Computed values

bare W(110), reaction C3H7Si* → C3H7* + Si* at a full inhibitor layer of trichloro(propyl)silane (bound by Si(nPr)Cl3 → SiC3H7* + 3 Cl*; 1.3 per nm²), 1.48 nm² cell by rev-vdW-DF2//r2SCAN+rVV10 (remark: r2SCAN+rVV10 missed its lab check on layers' densities and losses; the products may lie far above their lowest places) → reaction energy (to the adsorbed products) 1.24 eV
amorphous Al2O3 with 7.2 OH per nm², reaction Mo(CO)6 → Mo(CO)5* + CO at a full inhibitor layer of HCOOH (bound by HCOOH + OH* → CHO2* + H2O; 4.5 per nm²), 1.11 nm² cell by HSE06-D3(BJ)//r2SCAN+rVV10 (remark: not checked against measurements; one patch of a glass that a learned potential made; the slab has a lower form) → reaction energy (from the separated reactants to the adsorbed products) 1.21 eV, reaction energy (from the separated reactants to the separated products) 1.40 eV
the reaction Al(CH3CH(CH3)O)I* → Al(CH3CH(CH3)O)* + I* on Al-terminated γ-TiAl(110) by RPBE//rev-vdW-DF2 (remark: this method puts whole depositions too far uphill) → reaction energy (each species adsorbed separately) 0.50 eV
Si(100)-(2×1), with one H on each dimer atom, reaction Si-H* + HfCl4 → Si-Cl* + HfHCl3 at a full inhibitor layer of butylphosphonic acid (bound by BuPO3H2 + H* → PC4H10O3* + H2; 5.1 per nm²), 1.18 nm² cell by r2SCAN+rVV10 (remark: not checked against measurements) → reaction energy (from the separated reactants to the separated products) 2.61 eV
amorphous Si36N22C28H54 (SiCN:H, [H] = 39 at.%), reaction Si-N + CH3OH → Si-OCH3 + H-N of one molecule with one Si-N bond, one scissile bond of 1.77 Å, selected for a low-energy TS, Si under attack linked to 2 N and 2 C, leaving-group N linked to 1 H and 2 Si at 116° and 118° to the scissile bond by rev-vdW-DF2 on r2SCAN+rVV10 geometries (remark: the same calculation in r2SCAN+rVV10 missed its lab check on reaction energies; the glass is a bond-switching model; the attacked bond doesn't fully break) → reaction energy (from the free gas and the empty glass, negative if favourable) -0.67 eV
otherwise hydrogen-terminated 4H-SiC(000-1) surface with steps one bilayer high, reaction Si2H6(g) → SiH3* + SiH3* (dissociative adsorption; SiH3 goes to the C atom and SiH3 to the Si atom) at an atom of a step's edge and a top atom bonded to it (bare Si and bare C), cell cross-section 2.62 nm² parallel to the surface by ωB97M-V//r2SCAN+rVV10 (remark: not checked against measurements; other bonds change too; the product isn't quite the equation's) → reaction energy (from the separated reactants to the product) -1.81 eV
reaction Zr(CH3NCH2)(N(CH3)2)2(Cp)* → Zr(N(CH3)2)2(Cp)* + CH3NCH2* on Si-terminated ZrSi2(021) (axes c < a < b) by optB88-vdW//rev-vdW-DF2 (remark: this method puts whole depositions too far uphill) → reaction energy (each species adsorbed separately) -0.62 eV
reaction MoCp2* + H* → Mo(Cp)* + CpH* on Mo/Si-terminated tetragonal MoSi2(110) by RPBE//rev-vdW-DF2 (remark: this method puts whole depositions too far uphill) → reaction energy (each species adsorbed separately) -0.43 eV
Rh(111) with 4.0 Cl per nm² on its terrace, etch step *RhCl + *Cl → RhCl2(g) (the Rh is an adatom, and takes Cl from the terrace), 0.99 nm² cell by rev-vdW-DF2//r2SCAN+rVV10 (remark: not checked against measurements; its electronic state is in doubt; r2SCAN+rVV10's magnetism here may be an artefact; the open-shell product is less sure) → reaction energy (to the separated products) 3.85 eV, desorption energy of the gaseous product 4.11 eV, desorption energy of the gaseous product (from its lowest adsorbed form found) 4.31 eV
decomposition of the NH adsorbate to H and N adatoms on aluminum-terminated Al3Ta(110) by r2SCAN+rVV10//rev-vdW-DF2 (remark: not checked against measurements) → reaction energy (each species adsorbed separately) 1.10 eV
dissociation of adsorbed OH into adsorbed H and O on Ru(10-15) by RPBE//rev-vdW-DF2 (remark: not checked against measurements) → reaction energy (each species adsorbed separately) -0.34 eV
amorphous AlOF, ligand transfer F* + Hacac → acac* + HF, which hands acac to a top Al atom (originally bonded to 4 F and 2 O), 1.39 nm² cell by r2SCAN+rVV10 (remark: not checked against measurements; one site of one small amorphous model; other bonds change too; the product has a lower form; the starting site has a lower form) → reaction energy (from the separated reactants to the separated products) 0.22 eV
CHC(O)CF2O(ads) → CHC(O)CFO(ads) + F(ads) on the Cu(111) surface by optB88-vdW//rev-vdW-DF2 (remark: not checked against measurements) → reaction energy (each species adsorbed separately) -0.51 eV
a-SiO2 slab with 4.1 surface OH per nm², reaction Ru(C6H6)(chd) → Ru(C6H6)* + chd (Ru(C6H6)(chd) = (benzene)(1,3-cyclohexadiene)ruthenium) at a full inhibitor layer of acetic acid (bound by AcOH + OH* → C2H3O2* + H2O; 3.4 per nm²), cell footprint 1.45 nm² by r2SCAN+rVV10 (remark: not checked against measurements; one patch of a glass that a learned potential made; the separated products may be too high; the slab has a lower form) → reaction energy (from the separated reactants to the separated products) 2.83 eV
dissociation step *SiF(CH3)3 → *SiF(CH3)2 + *CH3 on the (110) facet of Mo by rev-vdW-DF2 (remark: not checked against measurements) → reaction energy (each species adsorbed separately) -1.02 eV
elementary step cyclo[C(CH3)(SiH2)CHCHCHCH]* → cyclo[C(CH3)(SiH)CHCHCHCH]* + H* over Si-terminated PtSi(011) (lattice parameters b < a < c) by r2SCAN+rVV10//rev-vdW-DF2 (remark: not checked against measurements) → reaction energy (each species adsorbed separately) -0.28 eV
Ir(CH2CHCH2)(CH2CHCH)* → Ir(CH2CHCH2)* + CH2CHCH* on Si-terminated IrSi(011) (lattice parameters b < a < c) by optB88-vdW//rev-vdW-DF2 (remark: this method puts whole depositions too far uphill) → reaction energy (each species adsorbed separately) -0.46 eV
loss of a C atom from CH3C* to the Co/Si-terminated CoSi(100) surface, leaving CH3* + C* by rev-vdW-DF2 (remark: not checked against measurements; the surface itself rearranges) → reaction energy (each species adsorbed separately) 0.92 eV
the reaction Ru(acac)3* → Ru(acac)2* + acac* on Al-terminated RuAl(100), acac: acetylacetonate by rev-vdW-DF2 (remark: this method puts whole depositions too far uphill) → reaction energy (each species adsorbed separately) -4.33 eV
scission of SiCl2* into SiCl* and Cl* on Si-terminated MnP-type RhSi(011) (cell axes ordered b < a < c) by RPBE//rev-vdW-DF2 (remark: not checked against measurements) → reaction energy (each species adsorbed separately) -0.30 eV
a-HfO2 slab with 6.7 surface OH per nm², reaction O-[C3H9Si]* + HfCp2Me2 → O-Hf(C5H5)2Me* + [C3H9Si]Me (HfCp2Me2 = bis(cyclopentadienyl)dimethylhafnium) at a full inhibitor layer of (dimethylamino)trimethylsilane (bound by SiMe3(NMe2) + H* → SiC3H9* + C2H7N; 2.5 per nm²), less one molecule per cell,, cell footprint 1.19 nm² by r2SCAN+rVV10 (remark: not checked against measurements; one patch of a glass that a learned potential made) → reaction energy (from the separated reactants to the adsorbed products) 0.02 eV, reaction energy (from the separated reactants to the separated products) -0.96 eV
hydroxylated monoclinic ZrO2(-111) with 4.5 bridging OH nm⁻², reaction O-H* + Hf(NMe2)4 → O-Hf(NMe2)3* + HNMe2 (Hf(NMe2)4 = tetrakis(dimethylamido)hafnium) at a full inhibitor layer of aniline (bound by aniline + OH* → C6H6N* + H2O; 2.3 per nm²), cell footprint 1.33 nm² by optB88-vdW//r2SCAN+rVV10 (remark: not checked against measurements) → reaction energy (from the separated reactants to the adsorbed products) -1.65 eV, reaction energy (from the separated reactants to the separated products) -1.24 eV
clean TiN(100) surface, reaction [C6H18NSi2]* + MoO2Cl2 → Cl* + [C6H18NSi2]MoO2Cl* at a full inhibitor layer of hexamethyldisilazane (bound by SiMe3(NHSiMe3) → Si2C6H18N* + ½ H2; 1.7 per nm²), cell footprint 1.78 nm² by optB88-vdW//r2SCAN+rVV10 (remark: not checked against measurements; its electronic state is in doubt) → reaction energy (from the separated reactants to the separated products) -0.14 eV
the reaction TaBr5* + Si* → TaBr4* + SiBr* on Si-terminated TaSi2(10-12) by RPBE//rev-vdW-DF2 (remark: this method puts whole depositions too far uphill) → reaction energy (each species adsorbed separately) -0.78 eV